Q: What does r²SCAN+rVV10 give for an N atom (in C12H31N4W; bonded to C and W; N-C 1.43 Å, N-W 1.76 Å) of reacted W(NtBu)2(NMe2)2 (turned into C12H31N4W (with H from the slab, on O)) on (0001)-oriented crystalline SiO2 (α-quartz) with 9.7 geminal surface hydroxyls per nm² (surface coverage 0.70 nm⁻²) (remark: other products may be lower)?
A: The height along the surface normal, measured from the adsorbate-free slab's topmost heavy atom is 3.8 angstrom.

Task: estimate the HSE06+D3(BJ)//r²SCAN+rVV10 result for a 2-atom Ru cluster on monolayer 1T-HfS2 (lowest form found, unreacted with the surface) (remark: the same calculation in r2SCAN+rVV10 missed its lab check; a much lower form may have been missed; rests on an intact structure that is metastable against reacting with the surface).
Answer: E_b/n relative to isolated adatoms (positive = attractive) -0.47 eV, energy required to detach a single atom from the cluster onto the bare surface as an isolated adatom -0.95 eV and average binding energy per atom of the supported cluster, free-atom reference (positive = bound) 3.78 eV

Q: What does rev-vdW-DF2 give for adsorbed HCOO on the (10-15) surface of ruthenium (lateral cell area: 1.35 nm²)?
A: The surface work function at 8.9 adsorbates/nm² is 5.15 eV and the average Bader charge per adsorbate at a coverage of 8.9 nm⁻² is -0.54 e.

Q: What does rev-vdW-DF2 give for the reaction Mo((CH3)3CN)2(N(CH3)2)2* + O* → Mo((CH3)3CN)2(CH3NCH2)(N(CH3)2)* + OH* on Mo(110) precovered with 9.1 O per nm² (lateral cell area: 1.75 nm²) (remark: this method missed its lab check on clean surfaces' barriers; the layer rearranges into a higher form than its reference, and a lower one may exist)?
A: The energy barrier measured from the isolated adsorbed reactants is 1.34 eV.

Task: estimate the DFT (LDA) result for polar orthorhombic (Pca21) HfO2 with Zr on 75% of the cation sites, with the dopants filling adjacent cation planes in turn, normal to the polar phase's c axis (stress-free, Zr24Hf8O64 cell) (remark: not checked against measurements).
Answer: Hill bulk modulus, B_H 229 GPa and G_VRH 113 GPa

Q: What does HSE06 on r²SCAN+rVV10 geometries give for an interstitial O at the 180° domain wall on (010) in polar orthorhombic (Pca21) Hf0.5Zr0.5O2 (with the tetragonal pattern reversed and the polar layers in register, which is locally Pbca, cations ordered in planes that alternate along c, charge -2, defect at (0, 0, 0.5) of the non-polar parent's cell, one defect per 53 Å² of wall) (remark: not checked against measurements; the defect partly reverses its neighbours; the defect changes its form as the wall passes; uncorrected for its images' field, which can attract the wall)?
A: The energy difference between the two domains (absolute value) is 0.001 eV.

Q: What does r²SCAN+rVV10 give for a single Ti adatom on a free monolayer of MoS2, with one top S in 16 missing (no reaction with the surface) (remark: this method missed its lab check)?
A: The atomic binding energy to the surface, referenced to the atom in vacuum (positive if bound) is 5.17 eV.

Q: What does HISS give for a substitutional nitrogen impurity (N_O) in amorphous In-Ga-Zn-O of composition In:Ga:Zn = 2:1:2 (O site with Zn–O = 1.96 Å and In–O = 2.10, 2.18, 2.33 Å before defect formation, E_F = E_CBM, chemical potentials from ½N2 and ½O2) (remark: a learned potential made the glass; not checked against measurements, and a related check on crystals missed; a single hole may be bound too weakly; one site in one model; may include the glass's own relaxation)?
A: The formation energy at charge 0 is 4.82 eV.

Q: What does DFT (r2SCAN) give for boron at the coherent interface between Rh(111) and Ru(0001) (A = 0.75 nm² per solute, coincidence lattice of 1:1 surface meshes, azimuthal rotation 0°, Ru strained by -0.6% and -0.6%) (remark: not checked against measurements; an idealized interface, with no sites tried inside the Ru; the host has moments that may be an artifact; the conductor would break within itself first)?
A: The free-surface segregation energy from an interstitial site in bulk Rh (negative if bound) (solute on the Ru fracture surface) is 0.08 eV.

Task: estimate the PBEsol (partly with r²SCAN force constants) + T-matrix and Boltzmann transport result for Si on Ga's site in wurtzite GaN (P63mc) (charge +1, no free-carrier scattering, 1e20 defects/cm³, averaged over directions) (remark: the same calculation in r2SCAN missed its lab check on dopants that give free carriers; the defect's scattering is probably a little low).
Answer: lattice thermal conductivity (T = 300 K, boundary mean free path Λ_b = 20 nm) 17.2 W/(m·K), lattice thermal conductivity (T = 300 K, boundary mean free path Λ_b = 100 nm) 40.8 W/(m·K) and lattice thermal conductivity (T = 300 K, boundary mean free path Λ_b = 1000 nm) 86.5 W/(m·K)

Q: What does DFT (r2SCAN) give for the self-trapped-hole peroxide state (q = +2) in a-In-Ga-Zn-O with In:Ga:Zn = 5:1:3 (on atoms within a few Å of an O site at the top of the valence band, originally bonded to Zn at 1.98 Å, Ga at 1.99 Å, Zn at 2.16 Å, In at 2.16 Å) (remark: a learned potential made the glass; not checked against measurements, and a related check on crystals missed; one site in one model; the holes would rather be in the valence band)?
A: The (+2/0) thermodynamic transition level below the conduction band edge is 1.08 eV and the (+2/0) thermodynamic transition level above the valence band edge is -0.09 eV.

Q: What does r²SCAN ΔSCF give for a Ga atom (neighbours O at 1.82, 1.82, 1.87 and 1.89 Å; nearest metal Ga at 2.93 Å; 2.61 Å from the defect) at interstitial H (charge +1; as a hydroxyl; nearest metals Ga at 2.4 Å, Zn at 2.6 Å, Ga at 2.6 Å, Ga at 3.1 Å and Zn at 3.1 Å) in amorphous InGaZnO4 (remark: not checked against measurements; a learned potential made the glass; without the cell's charged background, about 0.2 eV higher per unit of positive charge)?
A: The core-electron binding energy shift ΔCEBE of Ga 2p from the Ga mean in the defect-free film is 0.48 eV.